Formula  Space group  Case  Functional  Result  lab value
Al2CaGe2  P63/mmc  -  r2SCAN  Im ε_inter at ħω = 3 eV 27; Im ε_inter at ħω = 5 eV 11  -
Cs3MnO3  P-1  -  r²SCAN+U  bulk modulus B0 30 GPa  -
Li6Np2O7  P-1  -  HSE06  calculated band gap Eg 3.4 eV  -
Nb5Pt3  Cmmm  -  r2SCAN  ρ × λ (worst axis) 16.7 ×10⁻¹⁶ Ω m²  -
CsInNpSe3  P21/m  237Np Mössbauer spectrum  r²SCAN+rVV10  Np isomer shift δ (vs. NpAl2) 12 mm/s  -
Ir4MgSn3Sr2  P-4m2  -  r2SCAN  volume 22 Å³/atom  -
FeGeIrMn  Pmn21  -  r2SCAN  shortest Fe–Ge distance 2.56 Å; shortest Ir–Ge distance 2.56 Å; shortest Mn–Ir distance 2.58 Å  -
AlInLa6  P4/mmm  -  r2SCAN  calculated band gap Eg 0.0 eV  -
CoSb2Y  P4/nmm  antimony-121 Mössbauer spectra  r2SCAN  average isomer shift relative to InSb 0.17 mm/s  -
ErK3S6Sm2  C2/m  -  r²SCAN+rVV10  hole effective mass along the a axis 0.65 mₑ; hole eff. mass (b direction) 0.65 mₑ; out-of-plane hole effective mass (⊥ ab) 3.5 mₑ  -
Ca3GeS4  Pmm2  -  r2SCAN  E(VB) − E(VB−1) 1.81 eV  -
TaVW  Imma  -  r2SCAN  unscreened free-electron (Drude) plasma energy 4.38 eV; smallest eigenvalue of the unscreened plasma frequency tensor 4.11 eV; lowest bulk plasmon energy 22.55 eV; solar absorptance of an opaque sample 41 %; fraction of daylight transmitted by a 10-nm-thick film 11 %; width of the hyperbolic region 0.00 eV  -
NiSbF5  P-1  -  r²SCAN+U shifted to the HSE06 gap  real part of the refractive index at 589 nm with the electric field 37° off the a axis 1.60; 589 nm refractive index for polarization 30° off the c-axis 1.69; refractive index at 589 nm for light polarized at 46° to b 1.71  -
hydrogen fluoride  Cmcm  -  r²SCAN+rVV10  electron effective mass along b 0.52 mₑ; electron effective mass along [100] 0.59 mₑ; electron effective mass along [001] 0.68 mₑ  -
Ba2PSbSn  P21/m  -  HSE06  calculated direct gap Eg^dir 0.78 eV; calculated E_gap with SO coupling 0.22 eV; calculated minimum direct band gap with spin-orbit coupling 0.75 eV  -
potassium triniobate  Cmcm  -  HSE06  calculated band gap Eg 4.1 eV  optical gap = 3.06 eV (solid-state synthesis, photocatalyst powder)